Compound  Space group  Theory  Remark  Energy relative to the composition-weighted average of K4Br3Cl and K4I3Cl in their Im-3m forms [meV atom⁻¹]
K4IBr2Cl  I4/mmm  WC  doubtful: it includes the strain energy of another functional's geometry  11.02